DFT results

Formula  Symmetry  System  Method  Remark  Result
cubic IrMn7  Fm-3m  +0.5% uniaxial strain parallel to [001]  DFT-r2SCAN  doubtful  E(ε) − E(0) -0.004 meV per atom; uniaxial stress σ (positive in tension) 0.106 GPa
tetragonal Sr3Ge2O7  I4/mmm  +3% uniaxial strain parallel to [110]  rigid-ion Morse (force field)  -  E(ε) − E(0) 7.714 meV per atom; uniaxial stress σ (positive in tension) 6.484 GPa
cubic VPd3  Pm-3m  +3% uniaxial strain parallel to [001]  PET-OMat-S (machine-learned potential)  -  E(ε) − E(0) 6.125 meV per atom; uniaxial stress σ (positive in tension) 4.566 GPa
trigonal Sn3Ge2Si  P3m1  biaxially strained by +1.5% in the (0001) plane  MACE-MPA-0 (machine-learned potential)  -  E(ε) − E(0) 3.146 meV per atom; average of the two in-plane principal stresses (tension taken as positive) 1.150 GPa
CdSn4Se5  I4/m  -0.75% biaxial strain in the (001) plane  DFT-PBEsol  -  E(ε) − E(0) 1.603 meV per atom; average of the two in-plane principal stresses (tension taken as positive) -1.195 GPa
GaAlPAs  Pmm2  +0.75% biaxial strain in the (100) plane  GFN1-xTB (tight binding)  -  E(ε) − E(0) 1.001 meV per atom; average of the two in-plane principal stresses (tension taken as positive) 0.942 GPa
rock-salt NbC  Fm-3m  +1.6% biaxial strain in the (110) plane  MACE-MPA-0 (machine-learned potential)  -  E(ε) − E(0) 10.51 meV per atom; average of the two in-plane principal stresses (tension taken as positive) 8.993 GPa
C3H6N8  P-1  +2% biaxial strain in the (001) plane  r²SCAN+D4  -  E(ε) − E(0) 0.821 meV per atom; average of the two in-plane principal stresses (tension taken as positive) 0.738 GPa
Hg4ZnSeTe4  R3m  +1% uniaxial strain along [0001]  GAM  doubtful: the differences between the cells may be largely numerical noise or rounding  E(ε) − E(0) 0.395 meV per atom
orthorhombic In6PAs5  C222  biaxially strained by +3% in the (100) plane  DFT-PBEsol  -  E(ε) − E(0) 10.37 meV per atom; average of the two in-plane principal stresses (tension taken as positive) 2.082 GPa
monoclinic CoCu6Al7  P2/m  biaxially strained by -1.5% in the (001) plane  DFT-r2SCAN  -  E(ε) − E(0) 3.337 meV per atom; average of the two in-plane principal stresses (tension taken as positive) -3.038 GPa
cubic UV2  Fd-3m  +1.5% uniaxial strain parallel to [001]  MACE-MPA-0 (machine-learned potential)  -  E(ε) − E(0) 0.683 meV per atom; uniaxial stress σ (positive in tension) 0.864 GPa
rhombohedral Zr2WTi2C5  R3m  -1% uniaxial strain parallel to [0001]  PET-OMat-S (machine-learned potential)  -  E(ε) − E(0) 1.397 meV per atom; uniaxial stress σ (positive in tension) -3.899 GPa
cinnabar CdTe  P3121  under +3.6% shear between [11-20] and [0001]  Stillinger-Weber (force field)  -  E(ε) − E(0) -0.614 meV per atom; tangential stress -0.042 GPa
Ta3Co5  Cmmm  -3.6% uniaxial strain along [010], other dimensions held  PET-OMat-S (machine-learned potential)  -  E(ε) − E(0) 18.11 meV per atom; uniaxial stress σ (positive in tension) -12.63 GPa
cubic CoPt7  Fm-3m  biaxially strained by -2% in the (001) plane  DFT-HSE06  doubtful  E(ε) − E(0) 11.31 meV per atom; average of the two in-plane principal stresses (tension taken as positive) -6.567 GPa
monoclinic C22H18N4O6S2  P21/c  +1% uniaxial strain parallel to [100]  MACE-MPA-0+D3(BJ) (machine-learned potential)  -  E(ε) − E(0) 0.141 meV per atom; uniaxial stress σ (positive in tension) 0.417 GPa
Pd3Ni3GeSi5  P4mm  -1.2% uniaxial strain along [110]  SevenNet-l3i5 (machine-learned potential)  doubtful: it relaxed to a cell whose proportions differ from the given one's by over 8%  E(ε) − E(0) 1.042 meV per atom; uniaxial stress σ (positive in tension) -2.136 GPa
monoclinic In6S7  P21/m  -0.8% uniaxial strain parallel to [010]  DFT-r2SCAN  -  E(ε) − E(0) 0.399 meV per atom; uniaxial stress σ (positive in tension) -0.635 GPa
monoclinic Ag4SnSiS6  Cm  under +4.5% shear between [100] and [010]  DFT-r2SCAN  -  E(ε) − E(0) 2.023 meV per atom; tangential stress 0.638 GPa
tetragonal ScPb2TaO6  P4/mbm  -3% uniaxial strain parallel to [100]  DFT-r2SCAN  -  E(ε) − E(0) 9.047 meV per atom; uniaxial stress σ (positive in tension) -7.000 GPa
trigonal InAlPAs  P3m1  -1.5% uniaxial strain parallel to [1-100]  GFN1-xTB (tight binding)  -  E(ε) − E(0) 0.058 meV per atom; uniaxial stress σ (positive in tension) -0.128 GPa
cubic Fe5Al3  Im-3m  biaxially strained by +2% in the (001) plane  MEAM (force field)  -  E(ε) − E(0) 4.998 meV per atom; average of the two in-plane principal stresses (tension taken as positive) 3.269 GPa
Cd4SnSe5  I4/mmm  -0.75% uniaxial strain along [110]  PET-OMat-S (machine-learned potential)  -  E(ε) − E(0) 0.356 meV per atom; uniaxial stress σ (positive in tension) -0.647 GPa